| Formula | Symmetry | Theory | Energy of mixing from NbSe2 and NbS2 in the R3m structure [meV/atom] |
|---|---|---|---|
| Nb3SeS5 | Cm | PBE+D3(BJ) | -1.521 |